DFT results

* amorphous SiO2 with 4.1 OH groups/nm², surface O atom (bonded to 2 Si, and to Hf of the adsorbate; 0.7 Å below the adsorbate-free surface's top heavy atom) beside intact adsorbed Hf(NEtMe)4, coverage 0.69 per nm²: HSE06 ΔSCF on r2SCAN+rVV10 geometries (remark: its lab check passed, but had no case like this; one small patch, and a learned potential made the glass; the surface is metastable, as it has a lower form; at best metastable, as a reacted form is lower) O 1s binding energy (referenced to the vacuum level of the adsorbate-free surface, calibrated to one measured line) 537.39 eV, ΔBE(O 1s) vs. the substrate peak -0.78 eV